Calculated properties

| Formula | Symmetry | System | Functional | Mean distance to the nearest neighbour [Å] | Mean distance from the In site to its 4 nearest neighbours [Å] |
|---|---|---|---|---|---|
| InCuBi$_2$O$_2$S$_2$ | P$\bar{4}$m2 | using the LiCuBi$_2$O$_2$S$_2$ cell parameters | r²SCAN+D3(BJ) | 2.450 | 2.622 |